Calculated properties

GGA-PBE predicts that Hf5IrAu4 (P4/n) has a magnetic moment of 0.00 μB/atom.